First-principles data

[GGA-PBEsol] MgCd3STe3 [Amm2]: transverse speed of sound in a polycrystal = 1.643 km/s, elastic Debye temperature = 174.6 K
[LDA] As2S2Se [R-3m]: mean electron mass = 0.16 electron masses
[BEEF-vdW] SnSiSSe3 [P3m1]: computed smallest direct gap = 1.084 eV
[HSE] NiAs-type BaO [P63/mmc], under biaxial strain of -3% in the (11-20) plane: volume = 19.8 Å³ per atom
[GGA-PBEsol] PdNi2Ga [P4/mmm], -1.6% biaxial strain in the (110) plane: volume = 12.0 Å³ per atom
[r²SCAN] Nb3MoS8 [R3m]: density of states within about 0.4 eV of the Fermi level = 0.593 states/eV per atom
[MACE-MPA-0 (machine-learned potential)] CdNiOS [P4/nmm]: volume = 17.9 Å³ per atom
[r2SCAN+rVV10] PbSTe [P63mc], on the lattice of SnSTe (remark: without LO-TO splitting): top optical phonon = 201 cm⁻¹
[PET-OMat-S (machine-learned potential)] Nb2MoZn [P4/mmm], -0.75% uniaxial strain along [110] (remark: without LO-TO splitting): top optical phonon = 239 cm⁻¹
[HSE] TiNb2Ni2Ru [I4/mmm]: volume = 14.2 Å³ per atom
[GGA-PBEsol] NiAlGe [P4/nmm]: bulk modulus = 128 GPa
[r²SCAN] Cd3Zn3S2Se4 [Cm]: lattice constant a = 15.22 Å, lattice constant b = 4.098 Å, lattice constant c = 9.800 Å, density = 5.147 g/cm³, mean distance to the nearest neighbour = 2.440 Å, β of the conventional cell = 105.4 °
[MACE-MPA-0 (machine-learned potential)] Sc2SeO [R-3m]: lowest optical phonon at the zone centre (negative if imaginary) = 142.1 cm⁻¹
[PET-OMAD-S (machine-learned potential)] NaBiSe2 [R3m]: shear modulus (Hill average) = 14.92 GPa, Young's modulus (Hill average) = 39.06 GPa, elastic constant C11 = 63.21 GPa, elastic constant C12 = 21.99 GPa, elastic constant C13 = 18.83 GPa, elastic constant C33 = 61.49 GPa
[PET-OMAD-S (machine-learned potential)] Ta2NbRu [P4/mmm], biaxially strained by -2.25% in the (100) plane, cell otherwise fixed: lowest optical phonon at the zone centre (negative if imaginary) = 123.0 cm⁻¹
[HSE] TiCoGe [P63/mmc] (remark: doubtful: a missing or small moment may come from starting with too little spin, or none): volume = 13.0 Å³ per atom